Simulation summary

ωB97X-D3(BJ) predicts that the transition state of the gas-phase ligand exchange Cu(iPr-amd) + Al(CH3)2Cl → CuCl + Al(iPr-amd)(CH3)2 (singlet path, step 2 of 2; iPr-amd: N,N'-diisopropylacetamidinate) has a magnitude of the imaginary frequency of 57 cm-1, a Cu-Al distance (additional bond between the two reactants) of 2.57 Å, a Cu-Al Mayer bond order (additional bond between the two reactants) of 0.19 and a total Hirshfeld charge on the first reactant's atoms of 0.40 e.
r²SCAN+rVV10//rev-vdW-DF2 predicts that the reaction Cu(cyclo[CH2CH2CHCHCH2CHCHCH])(hfac)* → Cu(hfac)* + cyclo[CH2CH2CHCHCH2CHCHCH]* on Al-terminated θ-CuAl2(001) (hfac: hexafluoroacetylacetonate) (remark: this method puts whole depositions too far uphill; a pose with a barely broken bond is lower) has a reaction energy (each species adsorbed separately) of -0.86 eV.
PBE0-D3(BJ)//ωB97X-D3(BJ) predicts that Cl-atom loss on electron ionization of gaseous SiHClBr (products: SiHBr⁺ + Cl + 2 e⁻) (remark: not checked against measurements) has a thermochemical threshold energy at 0 K of 12.37 eV.
LC-ωPBE-D3(BJ)/SMD//B3LYP-D4 predicts that CH3C(O)OOH + SiH(OH)(GeH3)2 → CH3COOH + SiH(OH)(GeH3)(OGeH3) (in water) (1 M undissociated species in pure water, implicit solvent only) (remark: checked against only a few measurements) has a Gibbs energy of reaction at 25 °C of -453.6 kJ/mol.
ωB97X-D3(BJ) predicts that the product-complex minimum on the gas-phase potential energy surface for the protolysis Pt(CH2CHCH2)2 + N2H4 → Pt(CH2CHCH2)(NH2NH) + CH3CHCH2 (multiplicity = 1) has an entropy at 298 K and 1 bar relative to the separated reactants of -151.7 J/(mol K) and a total Hirshfeld charge on the first reactant's atoms of 0.21 e.
rev-vdW-DF2 gives CH3C(NH)NH2/CoAl(110) with mixed Al/Co termination a shortest bond from adsorbate C to surface Co of 2.04 Å, a shortest bond from adsorbate N to surface Al of 1.99 Å, a shortest bond from adsorbate N to surface Co of 1.99 Å, a C-C bond length within the adsorbate of 1.51 Å and a longest C-N bond length within the adsorbate of 1.48 Å.
r²SCAN+rVV10 gives a freestanding (001)-oriented monoclinic HfO2 (P21/c) thin film with a thickness of 6 cation layers (2×1 cell, bare, doped with 1 Ti for Hf per 53 Å² cell, dopants in the outermost cation layer) (remark: this method missed its lab check) a segregation energy from the film's middle (negative if favorable) of -0.595 eV per Ti.
CCSD(T)//ωB97X-D3(BJ) gives the gas-phase dissociation Ru(O2CH) → Ru + O2CH (remark: not checked against measurements; an atom's spin-orbit lowering may be too small) a bond dissociation energy at 0 K of 3.86 eV.
PBEsol on HSE06 geometries gives the complex formed by substitutional Si on the Ga site and F in an interstitial position in monoclinic indium gallium zinc oxide [P2/m, no. 10] (Ga and Zn ordered in rows, charge +1, spin 1/2, about C1 symmetry, nucleus: Si with 4 O at 1.64 to 1.68 Å, part of the defect, 4.23 Å from the atom with the most spin) (remark: a lower, rearranged state exists) a net spin on the atom (in its Voronoi cell) of 0.000 electrons.
RPBE predicts that H trapped at a vacancy in Fe [Im-3m] (ferromagnetic, H next to 5 Fe) has a Bader charge of H of -0.32 e, a Bader volume of H of 4.4 Å³, a magnetic moment of H of 0.03 μB and a change in total magnetic moment from the perfect crystal of -0.2 μB.
r²SCAN + spin-orbit coupling predicts that tetragonal LuNi4As2 [P42/mnm, no. 136] (r²SCAN geometry) has a mean Fermi velocity of 2.99 ×10⁵ m/s.
B2GP-PLYP-D3(BJ)//ωB97X-D3(BJ) predicts that the gas-phase dissociative electron attachment e⁻ + Ta(SH)4 → Ta(SH)3⁻ (rearranged) + SH (remark: not checked against measurements) has a thermochemical threshold energy at 0 K of 0.39 eV.